| Crystal | Symmetry | System | measured | Method | Remark | Result |
|---|---|---|---|---|---|---|
| AlC$_2$Zr$_3$ MAX phase | - | calculated at 300 K | - | r2SCAN meta-GGA | metallic, and in good metals electrons carry most of the heat; the lattice part leaves out scattering by electrons, so may be too high | κ$_{el}$ at 300 K from the Wiedemann–Franz relation 23 W/m·K; lattice thermal conductivity along the a axis 10 W/m·K; κ$_L$ along b 10 W/m·K; phonon thermal conductivity parallel to c 5.5 W/m·K |
| D019 Ir$_3$W | No. 194 | calculated at 300 K | - | r2SCAN meta-GGA | metallic, and in good metals electrons carry most of the heat; the lattice part leaves out scattering by electrons, so may be too high | κ$_{el}$ at 300 K from the Wiedemann–Franz relation 41 W/m·K; lattice thermal conductivity along the a axis 20 W/m·K; κ$_L$ along b 20 W/m·K; phonon thermal conductivity parallel to c 34 W/m·K |
| C40 NbSi$_2$ | - | calculated at 300 K | thermal conductivity = 16.6 W/(m K) (293 K) | r2SCAN meta-GGA | metallic, and in good metals electrons carry most of the heat; the lattice part leaves out scattering by electrons, so may be too high | κ$_{el}$ at 300 K from the Wiedemann–Franz relation 24 W/m·K; lattice thermal conductivity along the a axis 22 W/m·K; κ$_L$ along b 22 W/m·K; phonon thermal conductivity parallel to c 27 W/m·K |
| AlB2-type TiB2 | P6/mmm | at 300 K | thermal conductivity = 64.4 W/(m K) (AlB2 type), thermal conductivity = 65 W/(m K) (hexagonal) | r2SCAN meta-GGA | metallic, and in good metals electrons carry most of the heat; the lattice part leaves out scattering by electrons, so may be too high | κ$_{el}$ at 300 K from the Wiedemann–Franz relation 110 W/m·K; lattice thermal conductivity along the a axis 150 W/m·K; κ$_L$ along b 150 W/m·K; phonon thermal conductivity parallel to c 120 W/m·K |
| α-SiZr | No. 62 | calculated at 300 K | SiZr (phase not stated): thermal conductivity = 15.6 W/(m K) (293 K) | r2SCAN meta-GGA | metallic, and in good metals electrons carry most of the heat; the lattice part leaves out scattering by electrons, so may be too high | κ$_{el}$ at 300 K from the Wiedemann–Franz relation 37 W/m·K; lattice component of thermal conductivity (κ$_l$) 29 W/m·K; monoisotopic lattice thermal conductivity 32 W/m·K; lattice thermal conductivity at a grain size of 100 nm 14 W/m·K; phonon thermal diffusivity 14 mm²/s; constant-volume volumetric heat capacity ρc_v 2.06 MJ/(m³ K); anharmonic phonon linewidth as a percentage of phonon frequency (weighted by heat capacity) 0.34 |
| NiPt$_3$Si$_4$ | No. 11 | calculated at 300 K | - | r2SCAN meta-GGA | metallic, and in good metals electrons carry most of the heat; the lattice part leaves out scattering by electrons, so may be too high | κ$_{el}$ at 300 K from the Wiedemann–Franz relation 32 W/m·K; lattice component of thermal conductivity (κ$_l$) 4.3 W/m·K; monoisotopic lattice thermal conductivity 4.4 W/m·K; lattice thermal conductivity at a grain size of 100 nm 3.0 W/m·K; phonon thermal diffusivity 1.7 mm²/s; constant-volume volumetric heat capacity ρc_v 2.60 MJ/(m³ K); anharmonic phonon linewidth as a percentage of phonon frequency (weighted by heat capacity) 1.9 |
| WC-type BRu | - | calculated at 300 K | - | r2SCAN meta-GGA | metallic, and in good metals electrons carry most of the heat; the lattice part leaves out scattering by electrons, so may be too high | κ$_{el}$ at 300 K from the Wiedemann–Franz relation 110 W/m·K; lattice thermal conductivity along the a axis 68 W/m·K; κ$_L$ along b 68 W/m·K; phonon thermal conductivity parallel to c 100 W/m·K |
| α-BW | - | calculated at 300 K | thermal conductivity = 46.89 W/(m K) | r2SCAN meta-GGA | metallic, and in good metals electrons carry most of the heat; the lattice part leaves out scattering by electrons, so may be too high | κ$_{el}$ at 300 K from the Wiedemann–Franz relation 49 W/m·K; lattice thermal conductivity along the a axis 33 W/m·K; κ$_L$ along b 33 W/m·K; phonon thermal conductivity parallel to c 24 W/m·K |
| OZr$_3$ | No. 167 | calculated at 300 K | - | r2SCAN meta-GGA | metallic, and in good metals electrons carry most of the heat; the lattice part leaves out scattering by electrons, so may be too high | κ$_{el}$ at 300 K from the Wiedemann–Franz relation 13 W/m·K; lattice component of thermal conductivity (κ$_l$) 16 W/m·K; monoisotopic lattice thermal conductivity 18 W/m·K; lattice thermal conductivity at a grain size of 100 nm 11 W/m·K; phonon thermal diffusivity 8.0 mm²/s; constant-volume volumetric heat capacity ρc_v 2.05 MJ/(m³ K); anharmonic phonon linewidth as a percentage of phonon frequency (weighted by heat capacity) 0.47 |
| Cr | Pm-3n | at 300 K | Cr (bcc, Im-3m): thermal conductivity = 93.7 W/(m K) (298 K) | r2SCAN meta-GGA | metallic, and in good metals electrons carry most of the heat; the lattice part leaves out scattering by electrons, so may be too high | κ$_{el}$ at 300 K from the Wiedemann–Franz relation 34 W/m·K; lattice component of thermal conductivity (κ$_l$) 100 W/m·K; monoisotopic lattice thermal conductivity 120 W/m·K; lattice thermal conductivity at a grain size of 100 nm 51 W/m·K; phonon thermal diffusivity 32 mm²/s; constant-volume volumetric heat capacity ρc_v 3.20 MJ/(m³ K); anharmonic phonon linewidth as a percentage of phonon frequency (weighted by heat capacity) 0.091 |
| fcc Cu | - | calculated at 300 K | thermal conductivity = 398 W/(m K) (300 K) | r2SCAN meta-GGA | metallic, and in good metals electrons carry most of the heat; the lattice part leaves out scattering by electrons, so may be too high | κ$_{el}$ at 300 K from the Wiedemann–Franz relation 430 W/m·K; lattice component of thermal conductivity (κ$_l$) 17 W/m·K; monoisotopic lattice thermal conductivity 18 W/m·K; lattice thermal conductivity at a grain size of 100 nm 15 W/m·K; phonon thermal diffusivity 5.1 mm²/s; constant-volume volumetric heat capacity ρc_v 3.41 MJ/(m³ K); anharmonic phonon linewidth as a percentage of phonon frequency (weighted by heat capacity) 1.4 |
| alpha-Si$_3$Ta$_5$ | No. 140 | calculated at 300 K | thermal conductivity = 9.96 W/(m K) (293 K) | r2SCAN meta-GGA | metallic, and in good metals electrons carry most of the heat; the lattice part leaves out scattering by electrons, so may be too high | κ$_{el}$ at 300 K from the Wiedemann–Franz relation 9.9 W/m·K; lattice component of thermal conductivity (κ$_l$) 34 W/m·K; monoisotopic lattice thermal conductivity 35 W/m·K; lattice thermal conductivity at a grain size of 100 nm 13 W/m·K; phonon thermal diffusivity 15 mm²/s; constant-volume volumetric heat capacity ρc_v 2.32 MJ/(m³ K); anharmonic phonon linewidth as a percentage of phonon frequency (weighted by heat capacity) 0.21 |
| hexagonal B$_2$Hf | - | calculated at 300 K | thermal conductivity = 104 W/(m K) (ceramic, 298 K, hot pressed, 95% dense), thermal conductivity = 100 W/(m K) (hexagonal, ceramic, 298 K) | r2SCAN meta-GGA | metallic, and in good metals electrons carry most of the heat; the lattice part leaves out scattering by electrons, so may be too high | κ$_{el}$ at 300 K from the Wiedemann–Franz relation 140 W/m·K; lattice thermal conductivity along the a axis 110 W/m·K; κ$_L$ along b 110 W/m·K; phonon thermal conductivity parallel to c 100 W/m·K |
| MoNi$_4$ | No. 87 | calculated at 300 K | - | r2SCAN meta-GGA | metallic, and in good metals electrons carry most of the heat; the lattice part leaves out scattering by electrons, so may be too high | κ$_{el}$ at 300 K from the Wiedemann–Franz relation 22 W/m·K; lattice thermal conductivity along the a axis 18 W/m·K; κ$_L$ along b 18 W/m·K; phonon thermal conductivity parallel to c 22 W/m·K |
| C15 TaV$_2$ | No. 227 | calculated at 300 K | - | r2SCAN meta-GGA | metallic, and in good metals electrons carry most of the heat; the lattice part leaves out scattering by electrons, so may be too high | κ$_{el}$ at 300 K from the Wiedemann–Franz relation 7.0 W/m·K; lattice component of thermal conductivity (κ$_l$) 28 W/m·K; monoisotopic lattice thermal conductivity 28 W/m·K; lattice thermal conductivity at a grain size of 100 nm 14 W/m·K; phonon thermal diffusivity 11 mm²/s; constant-volume volumetric heat capacity ρc_v 2.57 MJ/(m³ K); anharmonic phonon linewidth as a percentage of phonon frequency (weighted by heat capacity) 0.26 |
| HfN$_4$Ti$_3$ | No. 221 | calculated at 300 K | - | r2SCAN meta-GGA | metallic, and in good metals electrons carry most of the heat; the lattice part leaves out scattering by electrons, so may be too high | κ$_{el}$ at 300 K from the Wiedemann–Franz relation 34 W/m·K; lattice component of thermal conductivity (κ$_l$) 24 W/m·K; monoisotopic lattice thermal conductivity 26 W/m·K; lattice thermal conductivity at a grain size of 100 nm 12 W/m·K; phonon thermal diffusivity 7.7 mm²/s; constant-volume volumetric heat capacity ρc_v 3.12 MJ/(m³ K); anharmonic phonon linewidth as a percentage of phonon frequency (weighted by heat capacity) 1.6 |